Compound	Symmetry	Method	Elastic shear modulus [GPa]	Young modulus [GPa]	Poisson coefficient	Theoretical density [g/cm^3]	Bulk modulus [GPa]	A_U
Pd3Zn2	P4/mmm	r2SCAN meta-GGA	55.9	151	0.35	10.6	164	1.8